amorphous HfO2 slab bearing 6.7 F atoms per nm² of surface, band of the antisymmetric Hf-F stretch of F bonded to two Hf (mixed with the skeletal bend at Hf bonded to five F and O; one mode per cell), computational cell 1.2 nm² in area by rev-vdW-DF2 (remark: such values missed their lab check in r2SCAN+rVV10; one small patch, and a learned potential made the glass) => wave number (harmonic) 375 1/cm
Hf0.5Zr0.5O2:Sc (Pca2₁, 6.25% cation-site substitution, 1.56% of O sites vacant for charge balance), epitaxially strained to the (111) plane of the polar phase at +2% biaxial strain, in its own lowest-energy orientation, single Hf15Zr15Sc2O63 SQS by LDA (remark: not checked against measurements) => shortest lattice parameter of the pseudocubic cell 5.033 angstrom, length of the middle pseudocubic axis 5.062 angstrom, largest pseudocubic lattice parameter 5.226 angstrom
dissociation of adsorbed SiF4 into adsorbed SiF3 and F on Ni/Si-terminated NiSi(010) (b < a < c setting) by harmonic transition-state theory on r²SCAN+rVV10//rev-vdW-DF2 (remark: the same calculation in rev-vdW-DF2 missed its lab check on barriers) => base-10 logarithm of the forward reaction rate constant in s⁻¹ at 200 °C 4.8, base-10 logarithm of the forward reaction rate constant in s⁻¹ at 300 °C 6.0, base-10 logarithm of the forward reaction rate constant in s⁻¹ at 400 °C 6.9, base-10 logarithm of the per-site reverse rate constant in s⁻¹ at 300 °C and unit coverages -1.7, log10 of the reactive uptake coefficient per gas-surface collision at T = 300 °C -6.7
2H-phase WSe2 (P63/mmc) with 2% V-for-W substitution (dopant concentration 3.2×10²⁰ cm⁻³), periodically doped bulk layered solid, neutral dopants, cell held at the pristine r2SCAN+rVV10 size and shape, no spin-orbit interaction by r²SCAN on r²SCAN+rVV10 geometries (remark: not checked against measurements) => energy shift of the top of the valence band on doping, with the cores of the host atoms lined up 0.050 eV, remaining spectral weight at the top of the valence band 96 %, fraction of the valence band edge state on vanadium 5.8 %, host-core-aligned shift of the conduction band minimum (CBM) with doping 0.019 eV, spectral weight retained by the conduction band edge 99 %, vanadium character of the conduction band edge 1.7 %
dissociation of Al(acac)I2* into AlI2* and acac* on Al/Co-terminated CoAl(110), acac: acetylacetonate by harmonic transition-state theory on r²SCAN+rVV10//rev-vdW-DF2 (remark: the same calculation in rev-vdW-DF2 missed its lab check on barriers; a bond is so stretched that an adsorbate may be little more than its pieces; the program warned about an electronic state; the barrier may be far too high, as the path may not begin at the reactant's lowest pose; the slab's lower magnetic state isn't used) => base-10 logarithm of the per-site reverse rate constant in s⁻¹ at 300 °C and unit coverages 5.6
gaseous Rh(EtCp)⁻, quartet, anion of: (ethylcyclopentadienyl)rhodium by r²SCAN-D4//ωB97X-D3(BJ) (remark: the doublet is spin-contaminated, so the true gap may differ much) => electronic energy difference E(doublet) − E(quartet) 0.41 eV
reaction SiBrI* → SiI* + Br* on C54-TiSi2(111) by non-spin-polarized r²SCAN+rVV10//rev-vdW-DF2 (remark: the same calculation in rev-vdW-DF2 missed its lab check; these minima needn't be the lowest) => Ea,fwd (from the adjacent pre-TS minimum) -0.003 eV, reverse barrier height measured from the first local minimum past the saddle point 0.499 eV
P42/nmc-phase ZrO2 whose cation sites are 6.25% Be and whose O sites are 3.12% vacant, the vacancies compensating the dopant, 0 GPa, Zr30Be2O62 quasirandom supercell, single configuration by HSE06 (remark: the same calculation in r2SCAN+rVV10 missed its lab check; the tetragonal cell is distorted, and is tetragonal only on average) => orientationally averaged static dielectric constant, clamped cell 29.8, lowest principal static dielectric constant at constant strain 20.2, intermediate principal component of the static permittivity tensor (clamped) 27.1, highest principal static relative permittivity at constant strain 42.2
rutile TiO2, (001) film strained 25% of the way to the lattice of RuO2, space group P42/mnm by LDA (remark: not checked against measurements) => total-energy difference (strained minus stress-free cell) 3.2 meV per formula unit, mean in-plane stress (positive for tension) -2.7 GPa, in-plane biaxial strain (tensile positive) -0.67 %
gaseous AsI2, name: arsenic diiodide by B2GP-PLYP-D3(BJ)//ωB97X-D3(BJ) (remark: not checked against measurements; probably a little low, as the bonds to iodine come out too short) => EA_v 1.82 eV
clean Ge(100)-p(2×2) surface with asymmetric dimers, F atom (in F2N; bonded to N; one of 2 alike) of reacted NF3 (split into F2N (on Ge) and F (on Ge)), coverage = 0.78/nm2 by r²SCAN on r²SCAN+rVV10 geometries (remark: other products may be lower; less sure, as electrons probably drifted into a level that the hole pulls down) => F Bader charge (core-hole state, incl. hole charge) 0.13 e, core-hole-induced increase in the adsorbate's Bader electron count (overestimates CT) 0.36
InGaZnO4 (R3m) with H on 6.25% of the O sites (3.1×10²¹ cm⁻³), crystal with Ga and Zn in separate layers, periodic array of neutral dopants, site beside 1 Ga and 3 Zn, at the undoped r2SCAN lattice, no spin-orbit coupling by LAK on r²SCAN geometries (remark: not checked against measurements) => Fermi level relative to the conduction band minimum of the undoped host at the same electron concentration with a jellium background 1.961 eV
CH2C(CH)CH2 adsorbate on Ru(10-11) by r²SCAN+rVV10//rev-vdW-DF2 (remark: the same calculation in rev-vdW-DF2 missed its lab check) => energy of formation from CH4(g) and H2(g) 2.80 eV
the gas-phase dissociative electron attachment e⁻ + SiH(NHMe) → SiH⁻ + NHMe by B2GP-PLYP-D3(BJ)//ωB97X-D3(BJ) (remark: not checked against measurements) => reaction threshold energy from thermochemistry at 0 K 3.14 eV
one Ne atom on free-standing monolayer h-BN with a triangular nine-atom hole (six B and three N) whose 9 rim atoms each carry one H by r²SCAN+rVV10 (remark: r2SCAN+rVV10 missed its lab check on the few such cases measured) => adsorption energy E_ads in the physisorbed state (negative when bound) -0.067 eV, activation energy for permeation from the physisorbed state 0.028 eV
gas-phase reaction AlCpMe2 → AlCpMe + Me by PBE0-D3(BJ) (remark: not checked against measurements) => bond dissociation enthalpy (BDE) at 298 K 310.3 kJ mol⁻¹, entropy of reaction at 298 K and 1 bar 149 J/(mol K)
pristine p(2×2) Si(100) with tilted dimers versus an amorphous SiO2 surface with a coverage of 4.1 OH per nm², initial uptake of Si2H6 with no inhibitor, precursor partial pressure 10 Pa by transition-state theory on optB88-vdW//r²SCAN+rVV10 (no better than guessing on published processes) (remark: r2SCAN+rVV10 missed its lab check on sticking probabilities; first steps on ideal surfaces, not a film's selectivity; one patch of a glass that a learned potential made; the slab has a lower form; this approach missed its lab check on selectivity) => log10 of the uptake-rate selectivity for bare Si over SiO2 at 400 °C 9.0
initially bare Cu(111), after adsorbing 9.1 F per nm², 0.66 nm² cell by r²SCAN+rVV10 => ⟨q_Bader⟩ before modification, surface Cu sites taking up 1 added F -0.03 e, mean atoms-in-molecules (AIM) Bader charge after the modification for surface Cu having 1 added F in its coordination shell 0.25 e, mean d(Cu–Cu) of intact back bonds, pre-modification, surface Cu receiving 1 added F 2.513 angstrom, mean bond distance from surface Cu carrying 1 added F to its back-bonded Cu neighbors, intact bonds, after modification 2.501 angstrom
third transition state in the aqueous cleavage of the Si-N bond of Si(OH)3-N(SiH3)2 (a cluster model of silicon nitride) by HF with H3PO4, 3 further explicit waters, etchant at 1 mol/L, its parts already together, associative path; at this point: H transfer by ωB97M-V/SMD//B3LYP-D4 => Wiberg bond index of the Si–N bond to the leaving group 0.60, net atomic charge of the silicon centre from intrinsic atomic orbitals 1.88 e, leaving N atom charge (IAO) -1.23 e
oxygen interstitial in low-density a-InGaZnO4 with a density of 4.75 g cm⁻³, at a site where it rests at charge 0 as a peroxide ion, with O bonded to Ga at 1.90 Å, In at 2.28 Å, and O bonded to Zn at 2.15 Å, In at 2.25 Å, In at 2.26 Å by r²SCAN (remark: a learned potential made the glass; not checked against measurements, and a related check on crystals missed; a single hole may be bound too weakly; one site in one model; includes a lasting rearrangement of the glass) => double acceptor level (-1/-2) below Ec 1.12 eV, double acceptor level (-1/-2) above Ev 0.37 eV
cubic rhodium metal [Fm-3m], slip by 1/2[1-10] on the (110) plane by LDA on r²SCAN geometries (remark: not checked against measurements) => unstable stacking fault energy γ_usf with relaxation only normal to the slip plane 1274 mJ/m²
tetragonal Ru2Al3 [I4/mmm], Al-on-Ru antisite (Al_Ru) by r²SCAN + dilute-defect thermodynamics with r²SCAN vibrations (remark: not checked against measurements; uses lower magnetic states in which it wasn't relaxed) => base-10 logarithm of the equilibrium number of defects per lattice site at 400 °C in the stoichiometric compound -14.3, base-10 logarithm of the equilibrium number of defects per lattice site at 400 °C in off-stoichiometric material with 0.2 at.% excess aluminum -2.7, base-10 logarithm of the equilibrium number of defects per lattice site at 400 °C in off-stoichiometric material with 0.2 at.% excess ruthenium -25.9
SrAu2Ga2 [P4/nmm], r2SCAN structure by LAK + Boltzmann transport with a constant mean free path (remark: not checked against measurements) => transverse orbital magnetoresistance ratio averaged over three axes for field times mean free path of 100 T nm 2.4 %, transverse orbital magnetoresistance ratio averaged over three axes for field times mean free path of 1000 T nm 71 %, orbital Δρ/ρ (B ∥ I, three-axis average, Bℓ = 100 T nm) 0.95 %, orbital Δρ/ρ (B ∥ I, three-axis average, Bℓ = 1000 T nm) 14 %
gas-phase LaH2(NH2) fragmenting into LaH(NH2) and atomic hydrogen by PBE0-D3(BJ)//ωB97X-D3(BJ) (remark: not checked against measurements) => ΔE_diss(0 K) 2.81 eV
rearrangement of Ti(NH2)Cl* into Ti(HCl)(NH)* on the N/Ti termination of TiN(100) by rev-vdW-DF2 => N-H separation at the saddle point for the dissociating bond 3.09 angstrom, TS Cl···H distance (bond formation) 1.31 angstrom, imaginary frequency of the transition state (magnitude, rigid slab) 51 1/cm, net Bader charge of the adsorbate at the transition state 0.15 e, ΔE_ZPE‡ for the forward reaction -0.19 eV
a-Al2O3 (7.2 OH/nm²), reaction aniline → NHPh* + H* (by N-H scission), 1.11 nm² of surface per supercell by HSE06-D3(BJ)//r²SCAN+rVV10 (remark: not checked against measurements; one patch of a glass that a learned potential made; other bonds change too; the slab has a lower form) => ΔE_rxn (separated reactants → adsorbed products) -0.76 eV
zinc-blende InP [F-43m], C on In's site, neutral, 1 unpaired electron, C relaxed off the site, 1e20 defects/cm³ by PBEsol (partly with r²SCAN force constants) + T-matrix and Boltzmann transport (remark: the same calculation in r2SCAN missed its lab check; leaves out scattering by the defect's spin or reorientation) => lattice thermal conductivity at 300 K with a boundary scattering length of 20 nm 3.08 W/(m K), lattice thermal conductivity at 300 K with a boundary scattering length of 100 nm 5.93 W/(m K), lattice thermal conductivity at 300 K with a boundary scattering length of 1000 nm 11.0 W/(m K)
reaction Mo(C6H6)2* + O* → Mo(C6H6)* + cyclo[CH(O)CHCHCHCHCH]* on Mo(321) by RPBE//rev-vdW-DF2 (remark: a much lower path may exist; only an estimate, as no saddle converged) => activation barrier from reactants adsorbed at infinite separation 2.33 eV
diamond cubic Si [Fd-3m], Se on Si's site next to interstitial F, charge +1, C1 symmetry, local vibrational mode: the only one, mainly a stretch of Si-F by RPBE at r²SCAN's lattice => ω_harm (64-site cell, 1 k-point) 775 1/cm
Al adatom on the Al-terminated D0_22 Al3Ta(101) surface, lowest-energy termination, no surface reconstruction by RPBE + transition-state theory with r²SCAN vibrations (remark: the same calculation in r2SCAN missed its lab check on pure metals' adatoms; this ideal face wouldn't be stable in equilibrium) => log10 of the defect diffusion coefficient along [010] in cm²/s at 300 °C -8.2
P42/nmc tetragonal modification of Hf0.5Zr0.5O2, epitaxially strained to the (011) plane of the polar phase at -3% biaxial strain, in its own lowest-energy orientation, single Hf16Zr16O64 SQS by LDA (remark: not checked against measurements; the tetragonal cell is distorted, and is tetragonal only on average) => shortest lattice parameter of the pseudocubic cell 5.042 angstrom, length of the middle pseudocubic axis 5.093 angstrom, largest pseudocubic lattice parameter 5.322 angstrom
CF4 on bare TiO2 anatase (101), molecular adsorption, coverage 0.86 nm⁻² by ωB97M-V//r²SCAN+rVV10 (remark: not checked against measurements) => electronic adsorption energy ΔE_ads, exothermic negative -0.30 eV